Q: What does RPBE ΔSCF on r²SCAN+rVV10 geometries give for a surface Ta atom (bonded to 5 N, and to 2 C of the adsorbate; 0.7 Å below the adsorbate-free surface's top heavy atom) beside intact adsorbed CoCp2 on distorted cubic TaN(100) without adsorbates (adsorbed at an areal density of 0.65/nm²) (remark: its lab check passed, but had no case like this; the thin slab distorts; the surface is metastable, as it has a lower form; partly dissociated, with a bond stretched by over 18%; the slab is probably too thin, so it may be 0.4 eV off; its calibration, in a metal, may not carry over)?
A: The core-level Ta 4f7/2 binding energy (from the Fermi level, calibrated to one measured line) is 23.80 eV.

Task: estimate the PBEsol ΔSCF on r²SCAN+rVV10 geometries result for a surface Ta atom (bonded to H and 10 Ta; level with the adsorbate-free surface's top heavy atom; one of 2 alike) beside reacted HF (split into F (on Ta) and H (on Ta)) on bare Ta(110) surface (adsorbed at an areal density of 0.81/nm²) (remark: its lab check passed, but had no case like this; other products may be lower).
Answer: core-level Ta 4f7/2 binding energy (from the Fermi level, calibrated to one measured line) 21.90 eV and core-level Ta 4f7/2 binding-energy shift (relative to the substrate's own line) 0.33 eV

Task: estimate the PBEsol ΔSCF on r²SCAN+rVV10 geometries result for a Ta atom (in C8H24N4Ta; bonded to 4 N, and to Ge of the surface) of the adsorbed product of the step Ta(NMe2)5 → Ta(NMe2)4* + NMe2* on bare Ge(100) in the p(2×2) buckled-dimer reconstruction (adsorbed at an areal density of 0.78/nm²) (remark: its lab check passed, but had no case like this; its calibration, in a metal, may not carry over; the product may have lower forms; less sure, as electrons probably drifted into a level that the hole pulls down; less sure for a transition metal in a compound).
Answer: core-level Ta 4f7/2 binding energy (from the vacuum level of the adsorbate-free surface, calibrated to one measured line) 29.13 eV

Task: estimate the RPBE ΔSCF on r²SCAN+rVV10 geometries result for a Ta atom (bonded to 5 F, and to Ir of the surface) of intact adsorbed TaF5 on bare Ir(111) surface (adsorbed at an areal density of 0.98/nm²) (remark: its lab check passed, but had no case like this; its calibration, in a metal, may not carry over; less sure for a transition metal in a compound).
Answer: core-level Ta 4f7/2 binding energy (from the Fermi level, calibrated to one measured line) 25.78 eV

Task: estimate the r²SCAN ΔSCF on r²SCAN+rVV10 geometries result for a Ta atom (in C6H19N3OTa; bonded to O and 3 N, and to 2 O of the surface) of the adsorbed product of the step O-Ta(NMe2)4* + H2O → O-Ta(NMe2)3(OH)* + HNMe2 (earlier: Ta(NMe2)5 binds at O-H and loses NMe2 as HNMe2) on OH-terminated amorphous InGaZnO₄ (6.9 OH nm⁻²) (adsorbed at an areal density of 0.86/nm²) (remark: its lab check passed, but had no case like this; one small patch, and a learned potential made the glass; the surface is metastable, as it has a lower form; its calibration, in a metal, may not carry over; the product may have lower forms; less sure for a transition metal in a compound).
Answer: core-level Ta 4f7/2 binding energy (from the vacuum level of the adsorbate-free surface, calibrated to one measured line) 30.14 eV